Calculated properties

Na$_2$LiSbTe$_4$ [I-4, tetragonal]
functional: WC
remark: doubtful: the gap is so narrow that the bands may be inverted
electron effective mass: 1.28 m0

La$_3$YSc$_2$O$_9$ [P3m1, trigonal], at the lattice parameters of La$_3$YLu$_2$O$_9$
functional: DFT-HSE06
electron effective mass: 1.24 m0

HgMg$_2$S$_3$ [P3m1, trigonal]
functional: r2SCAN+rVV10
electron effective mass: 0.19 m0

KYSiSe2S2 [P21]
functional: DFT-r2SCAN
remark: doubtful
electron effective mass: 1.32 m0

ordered Al$_{0.625}$Ga$_{0.375}$N [C222, orthorhombic], under uniaxial strain of +1.5% in the [100] direction
functional: DFT-r2SCAN
electron effective mass: 0.35 m0

In$_2$Al$_5$As$_6$P [R3m, rhombohedral]
functional: WC
remark: doubtful
electron effective mass: 0.34 m0

CB$_4$Cl$_6$O [R3m, rhombohedral], +4.5% shear deformation between [11-20] and [0001]
functional: GLLB-SC
remark: doubtful
electron effective mass: 3.52 m0

double perovskite NaLa$_2$TaO$_6$, +0.8% biaxial strain parallel to (100)
functional: DFT-r2SCAN
remark: doubtful
electron effective mass: 2.40 m0

Se$_2$S [P2$_1$, monoclinic], at 8 GPa
functional: r2SCAN+D3(BJ)
electron effective mass: 0.38 m0

GeAsSe [Pnna, orthorhombic]
functional: rev-vdW-DF2
electron effective mass: 0.33 m0

Bi$_2$WO$_6$ [Aea2, orthorhombic], -2% biaxial strain parallel to (100)
functional: DFT-HSE06
remark: doubtful
electron effective mass: 1.68 m0

CaZrO3 [I4/mcm]
functional: DFT-r2SCAN
electron effective mass: 0.84 m0

PbMgS2 [Pmmn]
functional: DFT (LDA)
electron effective mass: 0.50 m0

C$_6$H$_8$As$_2$ [P2$_1$/c, monoclinic]
functional: HLE17
electron effective mass: 0.51 m0

Ba$_3$ZnP$_2$O [P4/mmm, tetragonal]
functional: MS-B86bl
electron effective mass: 0.51 m0

GaAl$_5$P$_4$Sb$_2$ [Cm, monoclinic]
functional: rSCAN
electron effective mass: 0.35 m0

MnLi$_2$SiTe$_4$ [I-42m, tetragonal]
functional: DFT-HSE06
electron effective mass: 0.80 m0

CsHI$_2$ [I4/mcm, tetragonal], under uniaxial strain of -0.5% in the [100] direction
functional: r2SCAN+SOC
electron effective mass: 0.68 m0

lithium aluminum selenide LiAlSe2 [I-42d]
functional: DFT-PBEsol
electron effective mass: 0.40 m0

GaBr2 [C2/m], at 3 GPa
functional: r2SCAN+rVV10
electron effective mass: 0.34 m0

Cs$_3$Tl$_2$GaO$_6$ [C2/m, monoclinic], +0.75% biaxial strain parallel to (010)
functional: DFT-HSE06
electron effective mass: 0.30 m0

RaSnH$_6$ [R-3, rhombohedral]
functional: DFT-PBEsol
electron effective mass: 0.25 m0

ordered K$_{0.5}$Na$_{0.5}$SrCl$_3$ [R3, rhombohedral], -2.4% biaxial (10-10) strain at constant perpendicular cell length
functional: OFR2
electron effective mass: 0.45 m0

LaNiO$_6$I [P312, trigonal]
functional: DFT-PBEsol
electron effective mass: 0.92 m0

RaAgSF [P4/nmm, tetragonal], under uniaxial strain of +3% in the [001] direction
functional: DFT-PBEsol
electron effective mass: 0.25 m0

NaIn$_2$Br$_3$ [Immm, orthorhombic]
functional: DFT-PBEsol
electron effective mass: 0.39 m0

β-Ge$_3$N$_4$ [P6$_3$/m, hexagonal], +2.4% shear deformation between [1-100] and [11-20]
functional: DFT-r2SCAN
electron effective mass: 0.25 m0

C$_4$H$_{24}$Cl$_2$N$_8$NiO$_8$S$_4$ [P-1, triclinic]
functional: r2SCAN+rVV10
remark: doubtful
electron effective mass: 9.00 m0

Rb$_2$SiH$_5$F [I4mm, tetragonal]
functional: DFT-PBEsol
electron effective mass: 0.57 m0

CsSrSb [P63/mmc]
functional: DFT-r2SCAN
electron effective mass: 0.38 m0

ZnSnSSe [P6$_3$mc, hexagonal], -0.5% biaxial strain parallel to (0001)
functional: GLLB-SC
electron effective mass: 0.47 m0

C$_2$HCl$_5$ [Pnma, orthorhombic], under uniaxial strain of +1.6% in the [001] direction
functional: DFT (LDA)
electron effective mass: 2.05 m0